DFT results

Task: estimate the PBEsol result for CHfN$_2$Nb$_3$ in C2.
Answer: electronic density of states near the Fermi level (within about 0.4 eV) 0.403 states/eV per atom

Q: What does LDA give for the (100) surface of MgNiSn2 in Cmmm (11.5 Å film) (remark: doubtful: it includes the strain energy of another functional's geometry)?
A: The surface energy γ is 0.92 J m-2.

Task: estimate the rVV10 result for a neutral Te-on-W antisite (site 1 of 4) in TaW4S9Te in R3m (45-atom cell, from the pure elements).
Answer: formation enthalpy 5.36 eV

Q: What does r2SCAN give for selenium incorporated on the arsenic sublattice (site 2 of 3) in AlAs$_3$In$_5$N$_3$ in Cm (1 of 9 replaced)?
A: The substitutional energy is -0.61 eV.

Q: What does PBEsol give for Hg substituting for Ga (10-fold site) in ScPdGa4 in P21/m (1 in 16)?
A: The substitutional energy is 0.41 eV.

Q: What does HSE12s give for ScPtAg in P4/nmm?
A: The electronic density of states near the Fermi level (within about 0.4 eV) is 0.432 states/eV per atom.

Task: estimate the PBEsol result for the (100) surface of Mn2CrGeN in I4/mcm (5.2 Å film).
Answer: total magnetic moment per atom 0.98 μB/atom

Q: What does PBEsol give for MgPt$_2$Y in P4/mmm?
A: The bulk elastic modulus is 126 GPa.

Q: What does HSE06 give for selenium incorporated on the phosphorus sublattice (site 2 of 3) in CuP$_3$Si$_2$ in Cc (1 of 18 replaced)?
A: The substitutional energy is 1.12 eV.

Task: estimate the r2SCAN result for the (010) surface of cobalt monosilicide in P2$_1$/c (film 8.7 angstroms in thickness).
Answer: work function 4.57 eV
When CoSi (P213) is measured, the work function is 4.87 eV (polycrystal).

Q: What does PBEsol give for SrHfO3 in P4/mbm?
A: The calculated E$_{gap}$ is 3.63 eV.
In experiments on SrHfO3 (cubic perovskite, Pm-3m), the band gap is 6.1 eV.

Q: What does HSE06 give for the (11$\bar{2}$0) surface of Cd$_3$Mg$_2$S$_4$Se in R3m (film 6.2 angstroms in thickness)?
A: The mean nearest-neighbour (NN) spacing is 2.448 angstrom, the z$_{max}$ − z$_{min}$ of the slab's atomic positions is 4.713 angstrom and the minimum interatomic distance is 2.372 angstrom.